Calculated properties

## AgAu [P63/mmc]
EAM (force field) results
highest zone-center phonon frequency of the computed cell: 152.7 1/cm
enthalpy of mixing ΔH_mix with respect to pure P63/mmc gold and P63/mmc silver: -10.47 meV per atom

## (110) InLiO surface [P4/mmm], d_slab = 4.3 Å
DFT-PBE results
mean nearest-neighbor separation: 2.137 Å
z_max − z_min of the slab's atomic positions: 2.421 Å
separation of the closest pair of atoms: 2.074 Å

## SnGeO4 [Pmmm]
SCAN results
calculated electronic band gap: 1.40 eV

## rhombohedral Th2Co17, neutral Co-site vacancy (site 4 of 4), 38 atoms per supercell
DFT-r2SCAN results
remark: doubtful: the cells may differ in a second way, such as a distortion that only some of them made, so their differences needn't come from the stated change
electronic density of states near the Fermi level (within about 0.4 eV): 0.953 states/eV per atom
total magnetic moment per cell: 52.06 μB

## (11-20) ordered MgS0.5Se0.25Te0.25 surface [P3m1], d_slab = 4.2 Å
DFT-PBE results
electron affinity: 3.05 eV

## (111) body-centered cubic gold surface, d_slab = 3.7 Å
PBE+D3 results
remark: doubtful: it includes the strain energy of another functional's geometry
specific surface energy: 1.65 J m-2
observed: Au (fcc, Fm-3m): mean surface energy = 1.4 J/m² (solid surface tension)

## orthorhombic Ag3Sn
DFT-PBEsol results
electronic density of states near the Fermi level (within about 0.2 eV): 0.257 states/eV per atom

## CSi3 [P3m1]
DFT-r2SCAN results
calculated electronic band gap: 0.00 eV

## ScAgGe, (10-10) film, about 8 Å thick (on the ordered crystal's own axes), with Cd for the outermost Ag
DFT-PBEsol results
work function: 4.33 eV

## NaMgVO4 [Cmcm]
rSCAN results
mh* (harmonic average over directions): 2.574 m₀

## ordered W0.5Mo0.5Te2 [P-6m2], Fe dopant on a W site, on 1 of 4 sublattice sites
DFT-PBEsol results
remark: doubtful: it includes the strain energy of another functional's geometry
substitution energy E_sub: 1.04 eV

## Fe2Co3Ga [P4/mmm]
DFT-PBEsol results
remark: without LO-TO splitting
maximum zone-center phonon frequency (no LO-TO splitting): 296 1/cm

## ordered In0.5Ga0.5S [R3m], two-dimensional crystal, 2-layer
PBE+D3(BJ) results
remark: doubtful
electron affinity: 4.84 eV

## (010) B4N3P surface [Cm], d_slab = 6.5 Å
DFT-PBEsol results
ionization energy: 5.09 eV

## ordered LiGa0.5Al0.5O2 [C2/m]
DFT-PBEsol results
static dielectric constant κ: 13.4

## YScSi2O7 [C2], neutral Si interstitial, 33 atoms per supercell
DFT-r2SCAN results
max. displacement of host atoms: 1.268 Å

## Hf2Ti3CN4 [R3m], neutral N-on-C antisite, 40-atom cell
DFT-PBEsol results
electronic density of states near the Fermi level (within about 0.4 eV): 0.337 states/eV per atom

## ScPb2NbO6 [Pmm2]
MACE-MPA-0 (machine-learned potential) results
average volume per atom: 14.5 Å³ per atom

## ZrTiPt2Sn2 [R3m], neutral Pt-on-Zr antisite, 24-atom cell, from the pure elements
MACE-MPA-0 (machine-learned potential) results
E_f: 2.83 eV

## Nb8C7N [P-3m1]
DFT-PBE results
ρ_calc: 7.818 g/cc
mean nearest-neighbor separation: 2.225 Å
unit-cell parameter a: 6.197 Å
unit-cell edge length c: 5.373 Å
average distance d_avg from N to the 6 nearest atoms: 2.257 Å
average distance d_avg from C to the 6 nearest atoms: 2.234 Å

## CoIrPt4Ni2Si8 [Cm]
DFT-r2SCAN results
electronic density of states near the Fermi level (within about 0.4 eV): 0.259 states/eV per atom

## CdCl2 (cadmium chloride) [R-3m], two-dimensional crystal, 1 monolayer
PBE+D3(BJ) results
electron affinity: 4.03 eV

## Cu2Zn [I4/mmm]
DFT-PBEsol results
average volume per atom: 12.1 Å³ per atom

## (11-20) InBP2 surface [R3m], d_slab = 7.4 Å
WC results
electron affinity: 4.39 eV